When the Pt⁺ + OH⁻ ion-pair channel in electron collisions with gas-phase Pt(OH) is calculated with r²SCAN-D4//ωB97X-D3(BJ) (remark: not checked against measurements), the thermochemical threshold at 0 K is 10.89 eV.